Calculated properties

WNiIrRh (#119); PBEsol; formation energy -0.24 eV/atom